Simulation summary

PBEsol gives NiCu3 in R-3m an average volume per atom of 11.0 Å³/atom.
PBEsol predicts that ordered InP0.5As0.5 in P3m1 ((0001)-plane biaxial strain: +2%) (remark: doubtful: differences from other cells or methods may come from unequal k-meshes, smearings or other settings; without LO-TO splitting) has a highest phonon wavenumber at q = 0 (without LO–TO splitting) of 314 cm^-1.
PET-MAD-S 1.6 (machine-learned potential) predicts that AuIn4 in Ccce ((010)-plane biaxial strain: +1%) has a strain-induced change in total energy of 0.788 meV per atom and an average of the two in-plane principal stresses (tension taken as positive) of 0.488 GPa.
r2SCAN gives Hf4Ni7Ge6 in Im-3m ((001) plane strained biaxially by +4.5%, remaining dimensions unchanged) (remark: doubtful) a strain-induced change in total energy of 60.09 meV per atom.